Within LDA, V(Nb)^0 in rhombohedral ordered LiTa0.5Nb0.5O3 (R3) (40-atom cell, from the pure elements) is found to have a formation energy of 18.93 eV.